ordered W1.5Mo0.5CuCo5 (P4/mmm), at 7.5 GPa
functional: DFT-PBEsol
remark: doubtful: a reported test of magnetic order or of stability may not show what is said of it
highest spin moment of any atom: 0.506 μ_B